bare W(110) versus amorphous Si3N4 with 4.3 NH2 and 4.3 NH per nm², initial uptake of tetrakis(tert-butoxo)hafnium after the inhibitor butanal (100 Pa; a full layer wherever it stays), precursor at 10 Pa by transition-state theory on rev-vdW-DF2//r2SCAN+rVV10 (no better than guessing on published processes) (remark: this method missed its lab check on sticking probabilities; first steps on ideal surfaces, not a film's selectivity; one patch of a glass that a learned potential made; the slab has a lower form; this approach missed its lab check on selectivity; uptake on W(110) may be too high) → log10 of the ratio of the uptake rate on W(110) to that on Si3N4 at 150 °C -30.6, log10 of the ratio of the uptake rate on W(110) to that on Si3N4 at 250 °C -24.9, log10 of the ratio of the uptake rate on W(110) to that on Si3N4 at 350 °C -20.9